DFT results

According to B3LYP, Cu₂₇LuO₂₈PdSr₁₃ [P1, #1] has a formation enthalpy of -1.63 eV atom⁻¹. According to r2SCAN+rVV10, N₄P₂Pb [Pna2₁, #33] has a formation enthalpy of -0.52 eV atom⁻¹. At the r2SCAN+rVV10 level, InLaSe₂ [R-3m, #166] shows a formation enthalpy of -1.53 eV atom⁻¹. At the r2SCAN level, Mo₂NiPt₃ [Pmmm, #47] shows a formation enthalpy of -0.29 eV atom⁻¹. At the r2SCAN level, LiCuSb [F-43m] shows a formation enthalpy of -0.35 eV atom⁻¹. At the PBEsol level, GaLaNi [Pnma, #62] shows a formation enthalpy of -0.58 eV atom⁻¹. At the r2SCAN level, Bi₇ILa₇O₃₂Pm [P1, #1] shows a formation enthalpy of -2.10 eV atom⁻¹. According to r2SCAN, PtSiTa [Pnma, #62] has a formation enthalpy of -0.76 eV atom⁻¹. According to r2SCAN, OOs₂Ti₄ [Fd-3m, #227] has a formation enthalpy of -1.18 eV atom⁻¹. According to r2SCAN+U, B₂O₄Zn [I-4, #82] has a formation enthalpy of -2.40 eV atom⁻¹. According to PBEsol, AlO₅Re [P-43m, #215] has a formation enthalpy of -1.97 eV atom⁻¹. At the r2SCAN level, CaO₆Sr₃Zr [R-3c, #167] shows a formation enthalpy of -3.25 eV atom⁻¹. At the r2SCAN level, V2Al5Ge [P-4m2] shows a formation enthalpy of -0.24 eV atom⁻¹. At the r2SCAN level, Fe₃MnSi₂ [P-3m1, #164] shows a formation enthalpy of -0.23 eV atom⁻¹. At the r2SCAN level, NiAs-type NiSb shows a formation enthalpy of -0.25 eV atom⁻¹. As measured, it has a formation enthalpy of -66.2 kJ/mol (γ). At the r2SCAN level, CoNi₂Si [P4/mmm, #123] shows a formation enthalpy of -0.33 eV atom⁻¹.